Simulation summary

| Crystal | Space group | Case | Theory | Remark | Result |
|---|---|---|---|---|---|
| PtSSe | C2/m | sheet, 1 layer | DFT-r2SCAN | doubtful: it includes the strain energy of another functional's geometry | formation energy -0.44 eV/atom |
| monoclinic NiPt | C2/m | Ag at the Ni position (AgNi) (next to 4 Ni and 8 Pt), 1 of 16 replaced | DFT-PBEsol | doubtful: it relaxed to a cell whose proportions differ from the given one's by over 8% | substitution energy 0.63 eV |